Calculated properties

r²SCAN+rVV10 gives Cs3Sb2Br9 (No. 164) (gap: G0W0, wavelength: 589, thickness: 500) a computed Kane energy of the transition across the least direct gap of 2.20 eV. DFT-r2SCAN gives corundum-type Nb2Mg4O9 (gap: HSE06, wavelength: 589, thickness: 500) a computed Kane energy of the transition across the least direct gap of 0.83 eV. DFT-r2SCAN predicts that Ba3P2F4 (No. 21) (gap: HSE06, wavelength: 589, thickness: 500) has a computed Kane energy of the transition across the least direct gap of 0.54 eV.